First-principles data

With r²SCAN, we obtain for the (010) surface plane of Ca2Pd2Si (No. 43) (terminated by a half-occupied layer of Ca, with 2 Pd beneath) a work function of 3.12 eV.

Calculations on the (011) surface plane of Ba3Ge2B6O16 (No. 2) (terminated by a half-occupied layer of Ba, with B beneath) with r²SCAN yield an outward shift δz of outer Ba atoms with respect to mid-slab of -0.21 Å.

With r²SCAN with HSE06 band edges, we obtain for a vacancy on the Tb sublattice (VTb) in Tb2Ti2O5S2 (No. 139) (in the growth environment that most promotes this defect) (remark: further charges may be stable) a defect formation energy ΔH_D,q (q = +1, E_F = E_V) of 1.99 eV, a defect formation energy ΔH_D,q (q = -1, E_F = E_V) of 3.96 eV and a defect formation energy ΔH_D,q (q = -3, E_F = E_V) of 5.38 eV.

With r²SCAN, we obtain for a neutral vacancy on the O sublattice (VO) (on the site with bonds of Ga 1.89, Ga 1.89, Zn 2.00, Zn 2.34 Å) in ordered crystalline indium gallium zinc oxide (charge state 0) (remark: this method missed its lab check) a defect formation energy (reference: ½ O2, isolated molecule) of 4.61 eV.